DFT results

Crystal, Case, Functional, Remark, Result
Ti(OMe)4 adsorbed on α-cristobalite SiO2(101) with 4.9 single silanols per nm², "intact molecule, surface coverage 0.61 nm^-2", r2SCAN+rVV10, -, net Bader charge on the adsorbate 0.08 e; vacuum level shift on adsorption -0.76 eV
"C2H6 on the Ge(100)-(2×1):Cl surface, one Cl on every dimer atom", "intact molecule, surface coverage 0.78 nm^-2", ωB97M-V//r2SCAN+rVV10, not checked against measurements, adsorption energy (negative if bound) -0.18 eV
"lithium- and tantalum-codoped wurtzite GaN, with 8.33% and 8.33% of cation sites occupied, respectively", "fully relaxed, single Ga40Li4Ta4N48 SQS", r2SCAN+rVV10, not checked against measurements, static permittivity perpendicular to c (at fixed strain) 10.71; static permittivity along c (at fixed strain) 14.93
amorphous In-Ga-Zn oxide (In:Ga:Zn = 2:2:1), "O atom (bonded to 2 In and 1 Ga; 3.20 Å from the defect) at interstitial H (charge -1; as a hydroxyl; nearest metals In at 2.6 Å, In at 2.6 Å, In at 2.7 Å, Ga at 2.8 Å and In at 2.8 Å)", HSE06 on r2SCAN geometries, "such values missed their lab check; a learned potential made the glass; it may ionize in a larger cell; metals trap two of the electrons, and in HSE06 such forms are almost never as stable as charge +1", quadrupole coupling C_Q of ¹⁷O 3.69 MHz
SiF4 on clean W(110), "intact molecule, surface coverage 0.88 nm^-2", r2SCAN+rVV10, "this method missed its lab check; partly dissociated, with a bond stretched by over 18%; at best metastable, as a reacted form is lower in r2SCAN+rVV10", adsorption energy (negative if bound) -0.92 eV
gas-phase dissociation MeCHO → HCO + CH3, parent molecule: acetaldehyde, CCSD(T)//ωB97X-D3(BJ), not checked against measurements, bond dissociation energy at 0 K 3.55 eV
transformation of NH2OH plus Si(OH)3(OSiH3) into Si(OH)3(ONH2) plus SiH3(OH) under aqueous conditions, "pure water as a continuum only, non-dissociated solutes at 1 mol/L", LC-ωPBE-D3(BJ)/SMD//B3LYP-D4, checked against only a few measurements, Gibbs energy of reaction at 25 °C 22.3 kJ/mol
gas-phase dissociation Ti(OMe)4(OH2) → Ti(OMe)3(OH2) + OCH3, -, B2GP-PLYP-D3(BJ)//ωB97X-D3(BJ), not checked against measurements, bond dissociation energy at 0 K 4.07 eV
F⁻ production by DEA to gas-phase ZrFCl2 with ZrCl2 as the neutral fragment, -, ωB97M-V//ωB97X-D3(BJ), not checked against measurements, thermochemical threshold energy at 0 K 3.50 eV
an extra Li atom in hydrogenated amorphous silicon carbonitride (SiCN:H) with 21% H, "charge +1, mean over cells", RPA on r2SCAN's orbitals, not checked against measurements; the glass is a bond-switching model; the guest binds to a flaw of the glass in some cells; from 1 of 2 cells, change from r2SCAN in the barrier to migrate 10 Å from its lowest site -0.02 eV
reaction 3 MoO2Br2(g) + 4 CO(g) → Mo(s) + 2 MoOBr3(g) + 4 CO2(g), -, r2SCAN+rVV10//rev-vdW-DF2, "this method missed its lab check, putting depositions too far uphill", electronic reaction energy -3.12 eV; reaction free energy with each gas at 1 bar (200 °C) -1.98 eV; reaction free energy with each gas at 1 bar (300 °C) -1.79 eV; reaction free energy with each gas at 1 bar (400 °C) -1.62 eV
a free-standing (100) film of 4 cation layers cut from tetragonal (P42/nmc) ZrO2, "indexed on a 3.6 × 3.6 × 5.2 Å cell, bare", PBEsol on r2SCAN+rVV10 geometries, not checked against measurements, energy of the crystal that it was cut from relative to the bulk monoclinic (P21/c) phase 78.7 meV per cation